* GaP(100)/Bi2O3(10-1): r2SCAN+rVV10 with HSE06 band edges valence offset (film less substrate) 1.14 eV, conduction offset (film less substrate) 0.295 eV
* K2Se3(010)/NaLuS2(10-14), lattice match 2: r2SCAN+rVV10 with HSE06 band edges valence offset (film less substrate) 0.568 eV, conduction offset (film less substrate) -1.20 eV
* Cmc21 Si2N2O(100) on P63/mmc InGaO3(0001): r2SCAN+rVV10 with HSE06 band edges valence offset (film less substrate) 1.42 eV, conduction offset (film less substrate) 4.77 eV
* CaCd2As2(0001)/Cs2TeBr6(111): r2SCAN+rVV10 with HSE06 band edges valence offset (film less substrate) 2.41 eV, conduction offset (film less substrate) 0.875 eV
* cubic GaN(100)/ZnTe(100), lattice match 2: r2SCAN+rVV10 with HSE06 band edges valence offset (film less substrate) -0.407 eV, conduction offset (film less substrate) 0.563 eV
* ZrSe2(0001)/TiO2(110) [P4_2/mnm]: r2SCAN+rVV10 with HSE06 band edges valence offset (film less substrate) 2.19 eV, conduction offset (film less substrate) -0.341 eV
* PbS(110)/K2Se3(100), lattice match 2: r2SCAN+rVV10 with HSE06 band edges valence offset (film less substrate) 1.20 eV, conduction offset (film less substrate) 0.163 eV
* R-3m ScAlCO(01-12) on P213 RuSi(100): r2SCAN+rVV10 with HSE06 band edges valence offset (film less substrate) 0.133 eV, conduction offset (film less substrate) 0.605 eV
* P21/m HfSe3(001) on P63mc GaN(11-20): r2SCAN+rVV10 with HSE06 band edges valence offset (film less substrate) 0.452 eV, conduction offset (film less substrate) -1.92 eV
* SiC(110) [F-43m]/Ca4As2O(001), lattice match 2: r2SCAN+rVV10 with HSE06 band edges valence offset (film less substrate) -1.27 eV, conduction offset (film less substrate) -0.907 eV
* Fm-3m NiO(100) on Pnma SrSnO3(010): r2SCAN+rVV10 with HSE06 band edges valence offset (film less substrate) 1.06 eV, conduction offset (film less substrate) 2.11 eV
* AlInP2(100) [zincblende (110)]/PoO2(110): r2SCAN+rVV10 with HSE06 band edges valence offset (film less substrate) 2.20 eV
* SiO2(001) [P4_32_12]/triclinic HfZrO4(001) [baddeleyite (001)]: r2SCAN+rVV10 with HSE06 band edges valence offset (film less substrate) -0.714 eV, conduction offset (film less substrate) 1.51 eV
* BaS(100)/CdP2(010): r2SCAN+rVV10 with HSE06 band edges valence offset (film less substrate) -1.53 eV, conduction offset (film less substrate) -0.582 eV
* I-42d CuInS2(110) on F-43m GaSb(110): r2SCAN+rVV10 with HSE06 band edges valence offset (film less substrate) -0.733 eV, conduction offset (film less substrate) -0.159 eV
* C2/c LiTa3O8(010) on R-3m B(01-12): r2SCAN+rVV10 with HSE06 band edges valence offset (film less substrate) -3.69 eV, conduction offset (film less substrate) -0.835 eV
* GaS(0001)/BaCl2(001): r2SCAN+rVV10 with HSE06 band edges valence offset (film less substrate) 0.996 eV, conduction offset (film less substrate) -2.98 eV
* Se(10-10)/Si(100), lattice match 4: r2SCAN+rVV10 with HSE06 band edges valence offset (film less substrate) 0.448 eV, conduction offset (film less substrate) 0.908 eV
* InN(11-20)/CrN(100): r2SCAN+rVV10 with HSE06 band edges valence offset (film less substrate) -0.478 eV, conduction offset (film less substrate) -1.41 eV
* Bi2TeO5(100)/WS2(0001): r2SCAN+rVV10 with HSE06 band edges valence offset (film less substrate) -0.588 eV, conduction offset (film less substrate) 0.995 eV
* F-43m BeTe(110) on Fm-3m Na2O(110), fit 2: r2SCAN+rVV10 with HSE06 band edges valence offset (film less substrate) 2.55 eV, conduction offset (film less substrate) 1.34 eV
* Fm-3m Li2O(111) on F-43m BAs(111)B: r2SCAN+rVV10 with HSE06 band edges valence offset (film less substrate) -4.76 eV, conduction offset (film less substrate) 0.155 eV
* Pna21 MgSiN2(010) on Pnma Sr2Sn(100): r2SCAN+rVV10 with HSE06 band edges valence offset (film less substrate) -3.77 eV, conduction offset (film less substrate) 1.29 eV
* P3121 GaAsO4(01-12) on Pca21 ZrO2(110): r2SCAN+rVV10 with HSE06 band edges valence offset (film less substrate) -1.25 eV, conduction offset (film less substrate) -1.44 eV
* CaBr2(010)/YScO3(100): r2SCAN+rVV10 with HSE06 band edges valence offset (film less substrate) 0.403 eV, conduction offset (film less substrate) -0.0152 eV
* Bi2Te3(0001)/KCl(100): r2SCAN+rVV10 with HSE06 band edges valence offset (film less substrate) 2.07 eV, conduction offset (film less substrate) -4.26 eV
* LaBr3(11-20)/Te2SO7(010): r2SCAN+rVV10 with HSE06 band edges valence offset (film less substrate) 1.75 eV, conduction offset (film less substrate) 1.33 eV
* LaSF(001)/CuInSe2(110): r2SCAN+rVV10 with HSE06 band edges valence offset (film less substrate) -1.79 eV, conduction offset (film less substrate) -0.176 eV
* SrWO4(001)/Sr2TiO4(001): r2SCAN+rVV10 with HSE06 band edges valence offset (film less substrate) -0.665 eV, conduction offset (film less substrate) 1.75 eV
* MgAl2O4(110)/Li2Te(110): r2SCAN+rVV10 with HSE06 band edges valence offset (film less substrate) -2.52 eV, conduction offset (film less substrate) 1.83 eV
* Sr2TiO4(110)/Ba2BiSbO6(10-14), lattice match 2: r2SCAN+rVV10 with HSE06 band edges valence offset (film less substrate) -1.26 eV, conduction offset (film less substrate) -0.432 eV
* La3TaO7(100)/BaSrTi2O6(110) [perovskite (100)]: r2SCAN+rVV10 with HSE06 band edges valence offset (film less substrate) 0.0229 eV, conduction offset (film less substrate) 1.65 eV